DFT results

DFT-PBE predicts that Ga5AlP5N in Cm has a Ga5AlN6–Ga5AlP6 mixing energy (Cm endmembers as reference) of 87.06 meV per atom.